Simulation summary

| compound | method | remark | migration barrier of the pair of substitutional Sc and a vacancy on Ru sites (along [1-100]) [eV] | migration barrier of the pair of substitutional Sc and a vacancy on Ru sites (along [11-2-6]) [eV] |
|---|---|---|---|---|
| Sc diffusing along the (11-21)[1-100] STGB of hcp Ru | DFT (PBEsol) | the same calculation in r2SCAN missed its lab check | 1.99 | 1.99 |